With DFT (PBEsol), we obtain for Ag1 Ga2 Sn1 Sr1 [Imm2, orthorhombic] a softest optical mode frequency at q = 0 (negative if unstable) of 38.55 cm^-1.
With DFT (r2SCAN), we obtain for Li2GeSe3 [Imm2] (+2% biaxial strain in the (001) plane, other dimensions held) a softest optical mode frequency at q = 0 (negative if unstable) of 56.73 cm^-1.
With DFT (r2SCAN), we obtain for Ca2 Cd1 O6 Se1 [R3, rhombohedral] (with the lattice vectors of Ca₂CdTeO₆) (remark: without LO-TO splitting) a highest Γ-point phonon frequency of 637 cm^-1.
Calculations on Cs4 Cu4 Se1 Te3 [Cm, monoclinic] (under uniaxial strain of -4.5% in the [100] direction) with DFT (r2SCAN) yield a lattice parameter a of 11.12 angstrom, a cell length b of 10.71 angstrom, a unit-cell parameter c of 8.593 angstrom, a theoretical density of 4.282 g/cc, a mean distance to the closest neighbouring atom of 2.838 angstrom and a shortest Se–X distance (X in the first shell) of 2.270 angstrom.
Calculations on Co1 In2 Sc3 [P4/mmm, tetragonal] (-2.4% equibiaxial strain in (110)) with PBEsol+SOC yield a net magnetic moment μ of 0.06 μB/atom.
With HSEsol, we obtain for TiMo3CN3 [Pm-3m] (on the lattice of TiNb3CN3) a computed band-gap energy of 0.00 eV.
With MACE-MPA-0 (machine-learned potential), we obtain for NaAgLi2ZrO4 [Cm] a mean atomic volume of 12.8 Å³/atom.
Calculations on hcp Cd [P63/mmc] (-0.75% uniaxial strain along [11-20]) with DFT (r2SCAN) (remark: doubtful: the k-mesh, or the interpolation on it, may be too coarse) yield a λ_e-ph of 0.691 and an electronic mean free path ℓ at 300 K of 11.29 nm. When unstrained Cd (P63/mmc) is measured, the electron–phonon coupling constant is 0.4 (recommended thermodynamic lambda).
With r²SCAN+SOC, we obtain for ordered Mg₀.₅Hg₀.₅Se [Pmn2₁, orthorhombic] a mean atomic volume of 27.7 Å³/atom.
Calculations on ordered MoS₁.₅Te₀.₅ [Pm, monoclinic] with r²SCAN+D3(BJ) yield a mean atomic volume of 19.9 Å³/atom.
Calculations on Ca1 Cd1 Pt2 Sr1 [Imm2, orthorhombic] with WC yield a DOS within ~0.2 eV of E_F of 0.432 states/eV per atom.
With DFT (r2SCAN), we obtain for Al1 Ga2 N1 P2 [Imm2, orthorhombic] (-2% equibiaxial strain in (001)) a lattice parameter a of 3.541 angstrom, a cell length b of 3.598 angstrom, a unit-cell parameter c of 15.40 angstrom, a theoretical density of 4.104 g/cc, a mean distance to the closest neighbouring atom of 2.148 angstrom and a shortest N–X distance (X in the first shell) of 1.979 angstrom.